Simulation summary

PBEsol ΔSCF on r2SCAN geometries run on 2H-WSe2, complex formed by a H interstitial and a Cl-on-Se substitution, 2H polytype, at the measured lattice, charge 0, atom: Se with 3 W at 2.50 to 2.54 Å, 3.8 Å from the defect (remark: such values missed their lab check, which had only other elements) finished: EB(Se 3d) − EB(Se 3d, perfect crystal) = -0.11 eV
r2SCAN ΔSCF run on diamond cubic Si (space group Fd-3m), complex formed by Se on a lattice site and Ge on a lattice site, charge 0, atom: Se with 3 Si at 2.49 to 2.53 Å and 1 Ge at 2.68 Å, part of the defect (remark: such values missed their lab check, which had only other elements; one k-point can split like atoms by about 0.3 eV; less sure, as charge may have moved towards the hole) finished: Se 3d core-level shift with respect to Se_Si in the 0 charge state = -0.09 eV, core-hole screening contribution to the Se 3d binding-energy shift with respect to substitutional Se_Si with charge 0 = -0.01 eV